Calculated properties

r2SCAN+rVV10 run on RuIrTe4 (space group P2_1/c, No. 14) finished: mean atomic volume = 22 Å³/atom
DFT (PBEsol) run on HfCo2B2 (space group I4/mmm, No. 139), compare: mixture finished: GGA-PBEsol bandgap Eg = 0.00 eV
r2SCAN meta-GGA run on Ti2V3C4 (space group C2/m, No. 12) finished: crystal density = 5.33 g/cm^3, E_compound − E_competing phases = 43 meV per atom, cohesive energy per atom = 6.73 eV atom⁻¹, D(EF) = 0.42 per eV per atom
r2SCAN meta-GGA run on RbHf9N10 (space group P6_3/mmc, No. 194) finished: heat of formation = -1.8 eV atom⁻¹